First-principles data

- bare W(110) surface, reaction [C2H5O]* + MoF6 → F* + [C2H5O]MoF5* at a full inhibitor layer of ethanol (bound by EtOH → C2H5O* + ½ H2; 6.7 per nm²), less one molecule per cell,, A = 1.48 nm² per cell: r²SCAN+rVV10 (remark: not checked against measurements; other bonds change too; the reference layer relaxed to a lower form) energy change of reaction from isolated reactants to adsorbed products -3.47 eV, reaction energy from the separated reactants to the separated products -0.60 eV
- a-HfO2 slab with 6.7 surface OH per nm², reaction Mo(PhEt)2 → Mo(PhEt)* + PhEt (Mo(PhEt)2 = bis(ethylbenzene)molybdenum), A = 1.19 nm² per cell: rev-vdW-DF2//r²SCAN+rVV10 (remark: not checked against measurements; one patch of a glass that a learned potential made) energy change of reaction from isolated reactants to adsorbed products 0.21 eV, reaction energy from the separated reactants to the separated products 0.83 eV, energy cost of desorbing the volatile by-product 0.61 eV